DFT results

At the ωB97M-V/C-PCM//B3LYP-D4 level, the aqueous reaction of HF with Si(NH₂)F₂–N(SiH₃)₂ (a molecular model of silicon nitride) to cleave the Si–N linkage (3 additional explicit water molecules, 1 M etchant, associative mechanism) (remark: this method missed its lab check) shows a G_rel of the reactant complex (RC) at 25 °C, with the infinitely separated reactants set to zero of 32.6 kJ/mol, a free energy of activation from the separated reactants to the first transition state at 25 °C (Si–F bond formation with 4 hydrogen transfers) of 42.1 kJ/mol, a relative Gibbs energy of intermediate 1 (adduct, 25 °C, separated reactants = 0) of -27.0 kJ/mol, a ΔG of TS2 vs. separated reactants (Si–O formation, 25 °C) of -23.3 kJ/mol, a ΔG(separated reactants → adduct Int2) at 25 °C of -41.6 kJ/mol and a TS3 Gibbs energy vs. free reactants (3 H transfers, 25 °C) of -2.5 kJ/mol.

At the LC-ωPBE-D3(BJ)/SMD//B3LYP-D4 level, the aqueous oxidation of the Si-Si bond of Si(SiH3)2(OH)-SiH3 (a cluster model of silicon) by H2O2 with HF (3 further explicit waters, etchant at 1 mol/L, its parts already together, one-step oxidation) (remark: this method missed its lab check) shows a G_rel of the reactant complex (RC) at 25 °C, with the infinitely separated reactants set to zero of 19.5 kJ/mol, a Gibbs energy of the transition state relative to the separated reactants (2 Si-O bonds form, Si-Si breaks, O-O breaks and 3 H transfers, 25 °C) of 122.5 kJ/mol and a relative free energy of the product complex (PC) at 25 °C, with the sum of the isolated reactants set to zero of -496.8 kJ/mol.

According to DLPNO-CCSD(T)/CBS//B3LYP-D4 plus ωB97M-V/SMD solvation, the aqueous cleavage of the Si-O bond of Si(OH)3-OH by HF with H3O⁺ (3 further explicit waters, etchant at 1 mol/L, its parts already together, associative path) (remark: this method missed its lab check) has a G_rel of the reactant complex (RC) at 25 °C, with the infinitely separated reactants set to zero of 28.1 kJ/mol, a free energy of activation from the separated reactants to the first transition state at 25 °C (Si–F bond formation with 3 hydrogen transfers) of 67.3 kJ/mol, a free energy of the adduct intermediate relative to the isolated reactants at 25 °C of 12.2 kJ/mol, a Gibbs free energy change ΔG on going from the separated reactants to the second TS (Si–O scission) at 25 °C of 20.6 kJ/mol and a relative free energy of the product complex (PC) at 25 °C, with the sum of the isolated reactants set to zero of -7.0 kJ/mol.

According to LC-ωPBE-D3(BJ)/SMD//B3LYP-D4, the aqueous cleavage of the Ti-N bond of Ti(OH)3-NHTi(OH)3 (a cluster model of the oxidised surface of a nitride of Ti) by HBr (3 further explicit waters, etchant at 1 mol/L, its parts already together, a path on which the metal first binds the new group) (remark: this method missed its lab check; includes the metal's uptake of water; the metal may hold too few waters; forms with a further bridge, which can be much lower, were left out) has a G_rel of the reactant complex (RC) at 25 °C, with the infinitely separated reactants set to zero of -49.6 kJ/mol, an intermediate free energy referenced to the free reactants (bond not yet broken, entering group other than water bonded to the metal, 25 °C) of -35.1 kJ/mol, a Gibbs free energy change ΔG on going from the separated reactants to the second TS (Ti–N scission) at 25 °C of -13.1 kJ/mol and a relative free energy of the product complex (PC) at 25 °C, with the sum of the isolated reactants set to zero of -79.9 kJ/mol.

According to PBE0-D3(BJ)/SMD//B3LYP-D4, Si–Si bond cleavage by water in the Si cluster model Si(SiH₃)₂(OH)-SiH₃ in the aqueous phase (neat H₂O, associative path, 3 added explicit H₂O) (remark: this method missed its lab check) has a G_rel of the reactant complex (RC) at 25 °C, with the infinitely separated reactants set to zero of 6.3 kJ/mol, a free energy of activation from the separated reactants to the first transition state at 25 °C (Si–O bond formation with 2 hydrogen transfers) of 85.8 kJ/mol, a free energy of the adduct intermediate relative to the isolated reactants at 25 °C of 86.6 kJ/mol, a free energy of the second transition state (Si–Si bond breaking, 2 hydrogen transfers) with respect to the isolated reactants at 25 °C of 104.5 kJ/mol and a relative free energy of the product complex (PC) at 25 °C, with the sum of the isolated reactants set to zero of -56.2 kJ/mol.

At the ωB97M-V/C-PCM//B3LYP-D4 level, the aqueous oxidation of the Si-H bond of Si(OSiH3)(SiH3)(OH)-H (a cluster model of silicon with oxygen) by HO2⁻ (multistep oxidation in 1 M etchant with 3 extra explicit solvent waters) (remark: this method missed its lab check) shows a G_rel of the reactant complex (RC) at 25 °C, with the infinitely separated reactants set to zero of -21.3 kJ/mol, a first transition-state free energy referenced to the reactants at infinite separation (silicon–oxygen bond formation, 25 °C) of 9.7 kJ/mol, a free energy of the adduct intermediate relative to the isolated reactants at 25 °C of -15.2 kJ/mol and a relative free energy of the product complex (PC) at 25 °C, with the sum of the isolated reactants set to zero of -465.4 kJ/mol.

At the LC-ωPBE-D3(BJ)/SMD//B3LYP-D4 level, the breaking of the Si-N bond by OH⁻(aq) in SiN_x modeled as the cluster Si(OH)₃-NH₂ (4 additional explicit water molecules, 1 M etchant, associative mechanism) (remark: this method missed its lab check) shows a G_rel of the reactant complex (RC) at 25 °C, with the infinitely separated reactants set to zero of -0.6 kJ/mol, a G_rel of the Si–O bond-forming, H-transfer transition state TS1 (25 °C, zero at separated reactants) of 47.6 kJ/mol, a relative Gibbs energy of intermediate 1 (adduct, 25 °C, separated reactants = 0) of 14.7 kJ/mol, a ΔG‡(TS2, H transfer) measured from the separated reactants at 25 °C of 33.7 kJ/mol, a ΔG(separated reactants → adduct Int2) at 25 °C of 1.2 kJ/mol and a Gibbs free energy change for forming the third intermediate (adduct) from the isolated reactants at 25 °C of -9.8 kJ/mol.

At the ωB97M-V/SMD//B3LYP-D4 level, the cleavage of the Si–O bond in Si(CH₃)₃-OSi(CH₃)₃ by aqueous OH⁻ (3 additional explicit water molecules, 1 M etchant, associative mechanism) (remark: this method missed its lab check) shows a G_rel of the reactant complex (RC) at 25 °C, with the infinitely separated reactants set to zero of 31.4 kJ/mol, a first transition-state free energy referenced to the reactants at infinite separation (silicon–oxygen bond formation, 25 °C) of 80.3 kJ/mol, a free energy of the adduct intermediate relative to the isolated reactants at 25 °C of 75.4 kJ/mol, a Gibbs free energy change ΔG on going from the separated reactants to the second TS (Si–O scission) at 25 °C of 82.6 kJ/mol and a relative free energy of the product complex (PC) at 25 °C, with the sum of the isolated reactants set to zero of 21.3 kJ/mol.

According to r2SCAN-D4/SMD//B3LYP-D4, the aqueous cleavage of the Si-O bond of Si(OSiH3)2(CH3)-OSiH3 (a cluster model of a low-k organosilicate) by HO2⁻ (keeping its O-O bond) (3 further explicit waters, etchant at 1 mol/L, associative path) (remark: this method missed its lab check) has a G_rel of the reactant complex (RC) at 25 °C, with the infinitely separated reactants set to zero of 24.9 kJ/mol, a first transition-state free energy referenced to the reactants at infinite separation (silicon–oxygen bond formation, 25 °C) of 44.1 kJ/mol, a free energy of the adduct intermediate relative to the isolated reactants at 25 °C of 20.3 kJ/mol, a Gibbs free energy change ΔG on going from the separated reactants to the second TS (Si–O scission) at 25 °C of 54.1 kJ/mol and a relative free energy of the product complex (PC) at 25 °C, with the sum of the isolated reactants set to zero of 13.0 kJ/mol.

At the r2SCAN-D4/SMD//B3LYP-D4 level, aqueous Si–O bond cleavage by H2O, assisted by H₃PO₄, in the low-k organosilicate model cluster Si(CH₃)(OH)₂-OSi(OH)₃ (3 extra explicit H2O, [etchant] = 1 M, direct route, no adduct) (remark: this method missed its lab check) shows a G_rel of the reactant complex (RC) at 25 °C, with the infinitely separated reactants set to zero of 0.5 kJ/mol, a Gibbs energy at 25 °C of the activated complex (forming Si···O, breaking Si···O, transfer of 2 H) minus that of the isolated reactants of 73.4 kJ/mol and a relative free energy of the product complex (PC) at 25 °C, with the sum of the isolated reactants set to zero of 9.6 kJ/mol.

According to ωB97M-V/SMD//B3LYP-D4, the wet chemical oxidation of the Ga-Sb bond in GaSb (cluster model GaCl₂(H₂O)-SbH₂) by aqueous Br₂ (multistep oxidation in 1 M etchant with 3 extra explicit solvent waters) (remark: this method missed its lab check; includes the metal's uptake of water; the metal may hold too few waters) has a G_rel of the reactant complex (RC) at 25 °C, with the infinitely separated reactants set to zero of 25.3 kJ/mol, a Gibbs energy of the first intermediate relative to the separated reactants (with the bond whole and no new group other than water on the metal after the oxidant has split, 25 °C) of -144.4 kJ/mol, a Gibbs energy of the second intermediate relative to the separated reactants (with the bond whole and no new group other than water on the metal after the oxidant has split, 25 °C) of -178.5 kJ/mol, a Gibbs free energy change from the isolated reactants to transition state 3 (gallium–antimony bond scission) at 25 °C of -175.3 kJ/mol and a relative free energy of the product complex (PC) at 25 °C, with the sum of the isolated reactants set to zero of -245.7 kJ/mol.

At the PBE0-D3(BJ)/SMD//B3LYP-D4 level, the aqueous cleavage of the Ge-Te bond of GeH2(OH)-TeGeH3 (a cluster model of GeTe) by acid hydrolysis with H3O⁺ (3 further explicit waters, etchant at 1 mol/L, direct path with no adduct) (remark: this method missed its lab check; probably too high, as the hydronium must stay beside the bond) shows a G_rel of the reactant complex (RC) at 25 °C, with the infinitely separated reactants set to zero of 14.4 kJ/mol, a Gibbs energy of the first transition state relative to the separated reactants (3 H transfers, 25 °C) of 93.1 kJ/mol, a relative Gibbs energy of the intermediate (bond unbroken, 25 °C, separated reactants = 0) of 90.3 kJ/mol, a Gibbs energy of the second transition state relative to the separated reactants (Ge-O forms and Ge-Te breaks, 25 °C) of 101.3 kJ/mol and a relative free energy of the product complex (PC) at 25 °C, with the sum of the isolated reactants set to zero of 58.1 kJ/mol.

At the ωB97M-V/SMD//B3LYP-D4 level, Si–N hydrolysis (cluster: Si(CH₃)(NH₂)₂-NHSiH₃, model for: SiCN, reagent and solvent: water) (neat H₂O, associative path, 3 added explicit H₂O) (remark: this method missed its lab check) shows a G_rel of the reactant complex (RC) at 25 °C, with the infinitely separated reactants set to zero of 12.7 kJ/mol, a first transition-state free energy referenced to the reactants at infinite separation (silicon–oxygen bond formation, 25 °C) of 76.5 kJ/mol, a relative Gibbs energy of intermediate 1 (adduct, 25 °C, separated reactants = 0) of -2.4 kJ/mol, a ΔG‡(TS2, H transfer) measured from the separated reactants at 25 °C of 43.4 kJ/mol, a ΔG(separated reactants → adduct Int2) at 25 °C of 32.1 kJ/mol and a Gibbs free energy change for forming the third intermediate (adduct) from the isolated reactants at 25 °C of 19.0 kJ/mol.

At the ωB97M-V/C-PCM//B3LYP-D4 level, the aqueous cleavage of the Si-O bond of Si(OH)3-OAl(OH)3⁻ (a cluster model of a silicate of Al) by HF (3 additional explicit water molecules, 1 M etchant, associative mechanism) (remark: this method missed its lab check; includes the metal's uptake of water; the metal may hold too few waters; forms with a further bridge, which can be much lower, were left out) shows a G_rel of the reactant complex (RC) at 25 °C, with the infinitely separated reactants set to zero of -7.4 kJ/mol, a first transition-state free energy referenced to the reactants at infinite separation (silicon–fluorine bond formation, 25 °C) of 39.9 kJ/mol, a relative Gibbs energy of intermediate 1 (adduct, 25 °C, separated reactants = 0) of 36.0 kJ/mol, a G(TS2, 2 H transfers) − G(separated reactants) at 25 °C of 58.9 kJ/mol, a ΔG(separated reactants → adduct Int2) at 25 °C of 9.3 kJ/mol and a Gibbs free energy change from the isolated reactants to transition state 3 (silicon–oxygen bond scission) at 25 °C of 12.1 kJ/mol.

According to LC-ωPBE-D3(BJ)/SMD//B3LYP-D4, Si-Cl hydrolysis of SiH₂(SiH₃)-Cl by H2O (halogen-etched Si cluster model, aqueous) (neat H₂O, associative path, 3 added explicit H₂O) (remark: this method missed its lab check) has a G_rel of the reactant complex (RC) at 25 °C, with the infinitely separated reactants set to zero of 20.5 kJ/mol, a free energy of the adduct intermediate relative to the isolated reactants at 25 °C of 18.2 kJ/mol, a free energy of the second transition state (Si–Cl bond breaking and 2 hydrogen transfers) with respect to the isolated reactants at 25 °C of 21.3 kJ/mol and a relative free energy of the product complex (PC) at 25 °C, with the sum of the isolated reactants set to zero of 4.3 kJ/mol.

At the ωB97M-V/SMD//B3LYP-D4 level, Si-F hydrolysis of SiH(SiH₃)₂-F by H2O (halogen-etched Si cluster model, aqueous) (neat H₂O, associative path, 3 added explicit H₂O) (remark: this method missed its lab check) shows a G_rel of the reactant complex (RC) at 25 °C, with the infinitely separated reactants set to zero of 17.2 kJ/mol, a free energy of the adduct intermediate relative to the isolated reactants at 25 °C of 68.8 kJ/mol and a relative free energy of the product complex (PC) at 25 °C, with the sum of the isolated reactants set to zero of 29.6 kJ/mol.

At the ωB97M-V/SMD//B3LYP-D4 level, Si–O scission by H₃PO₄(aq) in [SiF₃-OB(OH)₃]⁻ (borosilicate glass model) (3 additional explicit water molecules, 1 M etchant, associative mechanism) (remark: this method missed its lab check) shows a G_rel of the reactant complex (RC) at 25 °C, with the infinitely separated reactants set to zero of -1.3 kJ/mol, a first transition-state free energy referenced to the reactants at infinite separation (silicon–oxygen bond formation, 25 °C) of 15.3 kJ/mol, a relative Gibbs energy of intermediate 1 (adduct, 25 °C, separated reactants = 0) of -0.1 kJ/mol, a ΔG‡(TS2, H transfer) measured from the separated reactants at 25 °C of 25.7 kJ/mol, a ΔG(separated reactants → adduct Int2) at 25 °C of 11.8 kJ/mol and a ΔG(isolated reactants → TS3) at 25 °C with the Si-O bond forming in TS3 of 17.9 kJ/mol.

At the ωB97M-V/SMD//B3LYP-D4 level, the aqueous cleavage of the Si-O bond of Si(CH3)3-OSi(OH)3 (a cluster model of a silylated oxide or low-k film) by H2F3⁻ (3 further explicit waters, etchant at 1 mol/L, direct path with no adduct) (remark: this method missed its lab check) shows a G_rel of the reactant complex (RC) at 25 °C, with the infinitely separated reactants set to zero of 10.3 kJ/mol, a ΔG(25 °C) for separated reactants → TS (Si–O cleavage with Si–F formation and 2 H transfers) of 75.7 kJ/mol and a relative free energy of the product complex (PC) at 25 °C, with the sum of the isolated reactants set to zero of 4.0 kJ/mol.

At the ωB97M-V/SMD//B3LYP-D4 level, aqueous Si–N cleavage of the Si(NHSiH₃)₂F-NHSiH₃ cluster model of SiN_x with water as the reactant and NH₃ as the promoter (3 additional explicit water molecules, 1 M etchant, associative mechanism) (remark: this method missed its lab check) shows a G_rel of the reactant complex (RC) at 25 °C, with the infinitely separated reactants set to zero of 30.0 kJ/mol, a G_rel of the Si–O bond-forming, H-transfer transition state TS1 (25 °C, zero at separated reactants) of 48.9 kJ/mol, a relative Gibbs energy of intermediate 1 (adduct, 25 °C, separated reactants = 0) of 17.6 kJ/mol, a ΔG‡(TS2, H transfer) measured from the separated reactants at 25 °C of 36.5 kJ/mol, a ΔG(separated reactants → adduct Int2) at 25 °C of 14.7 kJ/mol and a Gibbs free energy change from the isolated reactants to transition state 3 (silicon–nitrogen bond scission) at 25 °C of 16.3 kJ/mol.

According to r2SCAN-D4/SMD//B3LYP-D4, the aqueous cleavage of the In-O bond of In(OH)2(H2O)-OZn(OH)(H2O)2 (a cluster model of an oxide of In, Ga, Zn or Sn, such as IGZO or ITO) by F⁻ (plus 3 explicit H2O, etchant conc. 1 M, route beginning with attachment of the incoming group to the metal) (remark: this method missed its lab check; includes the metal's uptake of water; the metal may hold too few waters; forms with a further bridge, which can be much lower, were left out) has a G_rel of the reactant complex (RC) at 25 °C, with the infinitely separated reactants set to zero of -15.8 kJ/mol, a first transition-state free energy referenced to the reactants at infinite separation (indium–fluorine bond formation, 25 °C) of 11.3 kJ/mol, an intermediate free energy referenced to the free reactants (bond not yet broken, entering group other than water bonded to the metal, 25 °C) of -18.1 kJ/mol, a Gibbs free energy change ΔG on going from the separated reactants to the second TS (In–O scission) at 25 °C of 20.3 kJ/mol and a relative free energy of the product complex (PC) at 25 °C, with the sum of the isolated reactants set to zero of -10.8 kJ/mol.

At the ωB97M-V/SMD//B3LYP-D4 level, the aqueous cleavage of the Ge-S bond of Ge(OH)3-SGeH3 (a cluster model of sulfur-passivated germanium) by H3PO4 (3 further explicit waters, etchant at 1 mol/L, associative path) (remark: this method missed its lab check) shows a G_rel of the reactant complex (RC) at 25 °C, with the infinitely separated reactants set to zero of 28.4 kJ/mol, a G_rel of the Ge–O bond-forming, H-transfer transition state TS1 (25 °C, zero at separated reactants) of 66.0 kJ/mol, a free energy of the adduct intermediate relative to the isolated reactants at 25 °C of 22.5 kJ/mol, a Gibbs free energy of TS2 (Ge–S bond cleavage with H transfer) relative to the separated reactants at 25 °C of 85.2 kJ/mol and a relative free energy of the product complex (PC) at 25 °C, with the sum of the isolated reactants set to zero of 34.2 kJ/mol.

At the ωB97M-V/C-PCM//B3LYP-D4 level, HF-mediated Si–O bond scission in the SiO₂ model cluster Si(OH)F₂-OSiH₃ in water (3 additional explicit water molecules, 1 M etchant, associative mechanism) (remark: this method missed its lab check) shows a G_rel of the reactant complex (RC) at 25 °C, with the infinitely separated reactants set to zero of 24.6 kJ/mol, a free energy of activation from the separated reactants to the first transition state at 25 °C (Si–F bond formation with 2 hydrogen transfers) of 42.0 kJ/mol, a relative Gibbs energy of intermediate 1 (adduct, 25 °C, separated reactants = 0) of 20.6 kJ/mol, a ΔG(separated reactants → adduct Int2) at 25 °C of 32.6 kJ/mol, a Gibbs free energy change from the isolated reactants to transition state 3 (silicon–oxygen bond scission) at 25 °C of 30.1 kJ/mol and a relative free energy of the product complex (PC) at 25 °C, with the sum of the isolated reactants set to zero of 33.4 kJ/mol.

At the DLPNO-CCSD(T)/CBS//B3LYP-D4 plus ωB97M-V/SMD solvation level, the aqueous cleavage of the Si-N bond of Si(NH2)2F-NHSiH3 (a cluster model of silicon nitride) by acid hydrolysis with H3O⁺ (no further explicit waters, etchant at 1 mol/L, associative path) (remark: this method missed its lab check; with so few waters the separated reactants lie too high, so the etchant seems too reactive) shows a G_rel of the reactant complex (RC) at 25 °C, with the infinitely separated reactants set to zero of -67.2 kJ/mol, a G_rel of the Si–O bond-forming, H-transfer transition state TS1 (25 °C, zero at separated reactants) of 0.8 kJ/mol, a relative Gibbs energy of intermediate 1 (adduct, 25 °C, separated reactants = 0) of -136.7 kJ/mol, a ΔG‡(TS2, H transfer) measured from the separated reactants at 25 °C of 0.5 kJ/mol, a ΔG(separated reactants → adduct Int2) at 25 °C of -114.6 kJ/mol and a Gibbs free energy change from the isolated reactants to transition state 3 (silicon–nitrogen bond scission) at 25 °C of -81.4 kJ/mol.

According to r2SCAN-D4/SMD//B3LYP-D4, HF-mediated Si–O bond scission in the SiO₂ model cluster Si(OSiH₃)₂Cl-OSiH₃ in water (3 additional explicit water molecules, 1 M etchant, associative mechanism) (remark: this method missed its lab check) has a G_rel of the reactant complex (RC) at 25 °C, with the infinitely separated reactants set to zero of 31.5 kJ/mol, a free energy of activation from the separated reactants to the first transition state at 25 °C (Si–F bond formation with 2 hydrogen transfers) of 49.4 kJ/mol, a relative Gibbs energy of intermediate 1 (adduct, 25 °C, separated reactants = 0) of 27.3 kJ/mol, a ΔG‡(TS2, H transfer) measured from the separated reactants at 25 °C of 41.1 kJ/mol, a Gibbs free energy change from the isolated reactants to transition state 3 (silicon–oxygen bond scission) at 25 °C of 53.7 kJ/mol and a relative free energy of the product complex (PC) at 25 °C, with the sum of the isolated reactants set to zero of 37.5 kJ/mol.

At the PBE0-D3(BJ)/SMD//B3LYP-D4 level, Si–Si bond cleavage by water in the Si cluster model Si(OH)₃-SiH₃ in the aqueous phase (1 further explicit water, in pure water, associative path) (remark: this method missed its lab check) shows a G_rel of the reactant complex (RC) at 25 °C, with the infinitely separated reactants set to zero of 7.8 kJ/mol, a relative Gibbs energy of intermediate 1 (adduct, 25 °C, separated reactants = 0) of 67.8 kJ/mol, a ΔG(separated reactants → TS2) at 25 °C (H transfer with Si–Si bond breaking) of 113.2 kJ/mol, a G_rel of intermediate 2 after bond scission and attachment of a new group to the center (25 °C, reference: separated reactants) of 97.5 kJ/mol, a TS3 Gibbs energy vs. free reactants (2 H transfers, 25 °C) of 100.8 kJ/mol and a relative free energy of the product complex (PC) at 25 °C, with the sum of the isolated reactants set to zero of -81.1 kJ/mol.

According to ωB97M-V/C-PCM//B3LYP-D4, the aqueous cleavage of the Si-N bond of Si(OH)3-NHSiH3 (a cluster model of silicon nitride) by H2SO4 (3 further explicit waters, etchant at 1 mol/L, its parts already together, associative path) (remark: this method missed its lab check) has a G_rel of the reactant complex (RC) at 25 °C, with the infinitely separated reactants set to zero of -6.7 kJ/mol, a first transition-state free energy referenced to the reactants at infinite separation (silicon–oxygen bond formation, 25 °C) of 23.0 kJ/mol, a free energy of the adduct intermediate relative to the isolated reactants at 25 °C of 1.2 kJ/mol, a Gibbs free energy change ΔG on going from the separated reactants to the second TS (Si–N scission) at 25 °C of 15.5 kJ/mol and a relative free energy of the product complex (PC) at 25 °C, with the sum of the isolated reactants set to zero of -56.9 kJ/mol.

At the LC-ωPBE-D3(BJ)/SMD//B3LYP-D4 level, the breaking of the Si-N bond by HF₂⁻(aq) in SiN_x modeled as the cluster Si(OH)₃-NHSi(OH)₃ (3 additional explicit water molecules, 1 M etchant, associative mechanism) (remark: this method missed its lab check) shows a G_rel of the reactant complex (RC) at 25 °C, with the infinitely separated reactants set to zero of 7.6 kJ/mol, a first transition-state free energy referenced to the reactants at infinite separation (silicon–fluorine bond formation, 25 °C) of 49.7 kJ/mol, a free energy of the adduct intermediate relative to the isolated reactants at 25 °C of -8.9 kJ/mol, a Gibbs free energy change ΔG on going from the separated reactants to the second TS (Si–N scission) at 25 °C of 4.4 kJ/mol and a relative free energy of the product complex (PC) at 25 °C, with the sum of the isolated reactants set to zero of -29.9 kJ/mol.

At the ωB97M-V/C-PCM//B3LYP-D4 level, the aqueous cleavage of the Ta-O bond of TaO(OH)2-OTaO(OH)2 (a cluster model of Ta2O5) by acid hydrolysis with H3O⁺ (2 further explicit waters, etchant at 1 mol/L, hydrolysis) (remark: this method missed its lab check; includes the metal's uptake of water; the metal may hold too few waters; forms with a further bridge, which can be much lower, were left out) shows a G_rel of the reactant complex (RC) at 25 °C, with the infinitely separated reactants set to zero of -84.6 kJ/mol, a ΔG‡ (Ta–O cleavage, 25 °C, vs. separated reactants) of 7.1 kJ/mol and a relative free energy of the product complex (PC) at 25 °C, with the sum of the isolated reactants set to zero of -46.7 kJ/mol.

According to LC-ωPBE-D3(BJ)/SMD//B3LYP-D4, the Si-Br cleavage reaction between the OH⁻ anion and halogen-etched silicon in aqueous media (cluster model: Si(SiH₃)₃-Br) (3 extra explicit H2O, [etchant] = 1 M, direct route, no adduct) (remark: this method missed its lab check) has a G_rel of the reactant complex (RC) at 25 °C, with the infinitely separated reactants set to zero of 44.6 kJ/mol and a relative free energy of the product complex (PC) at 25 °C, with the sum of the isolated reactants set to zero of -77.0 kJ/mol.

At the r2SCAN-D4/SMD//B3LYP-D4 level, the aqueous cleavage of the Si-N bond of SiF3-N(SiH3)2 (a cluster model of silicon nitride) by H3PO4 with H3O⁺ (3 further explicit waters, etchant at 1 mol/L, its parts already together, associative path) (remark: this method missed its lab check) shows a G_rel of the reactant complex (RC) at 25 °C, with the infinitely separated reactants set to zero of 27.5 kJ/mol, a first transition-state free energy referenced to the reactants at infinite separation (silicon–oxygen bond formation, 25 °C) of 33.1 kJ/mol, a relative Gibbs energy of intermediate 1 (adduct, 25 °C, separated reactants = 0) of 21.1 kJ/mol, a ΔG‡(TS2, H transfer) measured from the separated reactants at 25 °C of 28.4 kJ/mol, a ΔG(separated reactants → adduct Int2) at 25 °C of 11.7 kJ/mol and a Gibbs free energy change from the isolated reactants to transition state 3 (silicon–nitrogen bond scission) at 25 °C of 24.2 kJ/mol.

At the PBE0-D3(BJ)/SMD//B3LYP-D4 level, the reaction SiH(OSiH₃)(SiH₃)-SiH₃ + HF₂⁻ (Si-Si cleavage, aqueous, Si native oxide cluster model) (3 additional explicit water molecules, 1 M etchant, associative mechanism) (remark: this method missed its lab check) shows a G_rel of the reactant complex (RC) at 25 °C, with the infinitely separated reactants set to zero of 35.5 kJ/mol, a relative Gibbs energy of intermediate 1 (adduct, 25 °C, separated reactants = 0) of 41.9 kJ/mol, a free energy of the Si–Si cleavage transition state TS2 at 25 °C relative to the reactants at infinite separation of 77.5 kJ/mol, a G_rel of intermediate 2 after bond scission and attachment of a new group to the center (25 °C, reference: separated reactants) of 76.6 kJ/mol, a TS3 Gibbs energy vs. free reactants (2 H transfers, 25 °C) of 80.2 kJ/mol and a relative free energy of the product complex (PC) at 25 °C, with the sum of the isolated reactants set to zero of -66.3 kJ/mol.

At the LC-ωPBE-D3(BJ)/SMD//B3LYP-D4 level, the aqueous cleavage of the Si-H bond of Si(OSiH3)3-H (a cluster model of silicon's native oxide) by HF2⁻ with NH4⁺ (3 extra explicit H2O, [preassociated etchant] = 1 M, associative mechanism) (remark: this method missed its lab check) shows a G_rel of the reactant complex (RC) at 25 °C, with the infinitely separated reactants set to zero of 35.2 kJ/mol, a first transition-state free energy referenced to the reactants at infinite separation (silicon–fluorine bond formation, 25 °C) of 56.1 kJ/mol, a free energy of the adduct intermediate relative to the isolated reactants at 25 °C of 40.0 kJ/mol, a Gibbs energy of the second transition state relative to the separated reactants (Si-F forms, Si-H breaks and H transfer, 25 °C) of 81.2 kJ/mol and a relative free energy of the product complex (PC) at 25 °C, with the sum of the isolated reactants set to zero of -72.5 kJ/mol.